{"formula": "2H-WS2", "sg": "P63/mmc", "case": "C on S's site next to Mo on W's site, 2H polytype, at the measured lattice, charge 0, Cs symmetry, atom: the defect's C, with 2 W and 1 Mo as neighbours", "xc": "r2SCAN", "highest single-atom vibrational wavenumber with all other atoms frozen [cm^-1]": 654, "single-atom vibrational frequency along the axis of intermediate stiffness with all other atoms frozen [cm^-1]": 628, "lowest vibrational wavenumber from the single-atom partial Hessian (all other atoms frozen) [cm^-1]": 604}
{"formula": "Ti–O bond cleavage in the titanium silicate cluster model Ti(OSiH3)2(OH)–OSiH3 by HF with H3O⁺ in aqueous solution", "case": "3 additional explicit water molecules, 1 M preassociated etchant, incoming ligand binds to the metal first", "xc": "r2SCAN-D4/SMD//B3LYP-D4", "remark": "this method missed its lab check; in ωB97M-V/SMD it lies below a neighboring minimum, so is no barrier from that side; includes the metal's uptake of water; the metal may hold too few waters; forms with a further bridge, which can be much lower, were left out", "Gibbs free energy of the second transition state (H transfer) relative to the separated reactants at 25 °C [kJ/mol]": -26.2}
{"formula": "As DB (AsGaIn back-bonded) near Al2O3/In0.5Ga0.5As(001) with As termination", "case": "1.4 Å into the In0.5Ga0.5As from interface 2, the lower As-terminated (001) face of In0.5Ga0.5As against Al2O3, total charge 0, reaction: As-H + H2O → As-OH + H2", "xc": "RPBE", "remark": "one path at one site in one model; an end point may not be fully relaxed; may include a change elsewhere in the stack; the path dips below its start; not checked against measurements", "energy change of the reaction (products minus reactants) [eV]": 0.91}
{"formula": "SiC", "sg": "P63mc, No. 186", "case": "Nb on Si's site at the C core of the basal 90° Shockley partial, 4H polytype, Burgers vector 1/3⟨1-100⟩, line along ⟨11-20⟩, glide plane (0001), core structure: glide set, with the single-period reconstruction, one defect per 12.3 Å of line", "xc": "r2SCAN", "remark": "this method missed its lab check in Si", "dislocation binding energy with the Fermi level at the middle of the band gap, positive if attractive, defect charge +1 in the bulk and 0 at the dislocation core [eV]": 1.81, "binding energy to the dislocation in charge state +1 (positive = attractive) [eV]": 1.46, "binding energy to the dislocation in charge state 0 (positive = attractive) [eV]": 2.29, "binding energy to the dislocation in charge state -1 (positive = attractive) [eV]": 3.44}